Crystal & Symmetry & System & Functional & Remark & O 1s core-level shift relative to the same site in the perfect crystal [eV] & O 1s binding energy minus its site-averaged value in the defect-free lattice [eV] & O 1s BE shift due to initial-state effects, relative to the same lattice site in the pristine bulk [eV] & Final-state term of the O 1s CLS (referenced to the equivalent site in the defect-free bulk) [eV] \\
\hline
InGaZnO4 & P2/m & Si on Ga's site next to a vacancy of Ga, Ga and Zn ordered in rows, charge -2, atom: O with 1 Si at 1.60 Å and 2 Zn at 1.95 to 2.15 Å, 1.6 Å from the defect & r²SCAN ΔSCF & such values missed their lab check & -0.72 & -0.45 & -1.23 & 0.51 \\